Calculated properties

Mo [Im-3m], Cl-F pair (Cl on Mo's site and F off-centre on a vacant Mo site), 108-site supercell, 2.41 Å apart, on lattice sites 2.73 Å apart, sharing no host neighbours, F beside 4 Mo by r2SCAN => relaxation volume change ΔV_rel on pairing 2.3 Å³, maximum host-atom displacement 0.13 Å, Bader charge on Cl -0.72 e, shortest chlorine-molybdenum distance 2.38 Å, displacement of Cl from the ideal lattice site 0.80 Å, Bader charge on F -0.78 e
elemental ruthenium [P6_3/mmc], interstitial-interstitial B–H complex, 96-site supercell, 5.15 Å apart, sharing no host neighbours, B beside 6 Ru, H beside 6 Ru by r2SCAN => relaxation volume change ΔV_rel on pairing 0.0 Å³, maximum host-atom displacement 0.13 Å, Bader charge on B -0.04 e, shortest boron-ruthenium distance 2.01 Å, Bader charge on H -0.20 e, shortest hydrogen-ruthenium distance 1.93 Å